Computed values

rSCAN predicts that Ba2 Bi1 O6 Ta1 (Pmm2) (-3% strain along the [010] axis, no transverse cell relaxation) (remark: doubtful) has a hole effective mass (harmonic mean over directions) of 1.089 m_e. PBEsol gives perovskite KNiF3 (Pm-3m) ((001)-plane biaxial strain: +1.5%) (remark: doubtful) a hole effective mass (harmonic mean over directions) of 8.010 m_e. r²SCAN gives Ag2 K1 P1 Se4 (I222) (fixed KAu2PSe4 cell) a hole effective mass (harmonic mean over directions) of 0.471 m_e. HISS predicts that C18H10Cl2O2S2 (P-1) (-3.6% uniaxial strain along [100]) (remark: doubtful) has a hole effective mass (harmonic mean over directions) of 6.096 m_e. PBEsol gives Li1 O8 Sb3 (P21/c) (remark: doubtful) a hole effective mass (harmonic mean over directions) of 2.069 m_e. TASK predicts that F3 O3 Tl3 W1 (R3) (8 GPa) has a hole effective mass (harmonic mean over directions) of 1.761 m_e. PBEsol predicts that Hg1 Li2 Se4 Si1 (I-42m) has a hole effective mass (harmonic mean over directions) of 1.270 m_e, an isotropic shear modulus μ (Hill approximation) of 14.11 GPa, a Young's modulus E in the Hill approximation of 37.61 GPa, an elastic stiffness coefficient c11 of 55.45 GPa and an elastic stiffness coefficient c12 of 37.59 GPa. PBEsol gives Al1 As1 Ga3 P2 Sb1 (P1) (remark: doubtful: the gap is so narrow that the bands may be inverted) a hole effective mass (harmonic mean over directions) of 0.130 m_e. r2SCAN+rVV10 gives C6H4F8N2O6 (P-1) (uniaxial strain ε = -0.5% along [100]) (remark: doubtful) a hole effective mass (harmonic mean over directions) of 4.740 m_e. TASK predicts that CTe2 (Pbcn) (at 0.5 GPa) has a hole effective mass (harmonic mean over directions) of 0.436 m_e. rev-vdW-DF2 predicts that Br1 F1 Sn1 (C2/m) (remark: doubtful) has a hole effective mass (harmonic mean over directions) of 0.730 m_e. HSE06 predicts that Ba3ZnN2O (P4/mmm) (remark: doubtful) has a hole effective mass (harmonic mean over directions) of 0.772 m_e.